Calculated properties

1. ZrCo6Ge6 in P6/mmm, hexagonal, (11-20) plane strained biaxially by +1.6%, remaining dimensions unchanged: PET-OMAD-S (machine-learned potential) E_strained − E_unstrained 8.830 meV/atom, avg. in-plane stress (+ = tension) 6.675 GPa
2. Pb3CdSn2S6 in Cmmm, +1.5% biaxial strain in the (100) plane: GGA-PBEsol E_strained − E_unstrained 4.777 meV/atom, avg. in-plane stress (+ = tension) 2.114 GPa
3. SrPbRu2O6 in I-42m, -2% biaxial strain in the (110) plane: MACE-MPA-0 (machine-learned potential) E_strained − E_unstrained 7.392 meV/atom, avg. in-plane stress (+ = tension) -4.748 GPa
4. CaCO3 in Pnma, +2.4% biaxial strain in the (001) plane: GGA-PBE E_strained − E_unstrained 3.506 meV/atom, avg. in-plane stress (+ = tension) 1.982 GPa
5. ordered In0.4Ga0.4Al0.2N in C2221, orthorhombic, +1% [010] uniaxial strain: CHGNet 0.3.0+D3(BJ) (machine-learned potential) E_strained − E_unstrained 0.263 meV/atom, axial stress under uniaxial loading (tensile positive) 0.726 GPa
6. In2PAs in P-4m2, +1.5% biaxial strain in the (001) plane: PET-OMat-S (machine-learned potential) E_strained − E_unstrained 2.896 meV/atom, avg. in-plane stress (+ = tension) 1.086 GPa
7. ZrNbO4 in P-4m2, -0.75% biaxial strain in the (001) plane: GGA-PBEsol E_strained − E_unstrained 2.414 meV/atom, avg. in-plane stress (+ = tension) -4.505 GPa
8. ordered Cd0.25Hg0.75Se in P-43m, cubic, under biaxial strain of -0.5% in the (001) plane: PET-MAD-S 1.6 (machine-learned potential) E_strained − E_unstrained 0.127 meV/atom, avg. in-plane stress (+ = tension) -0.157 GPa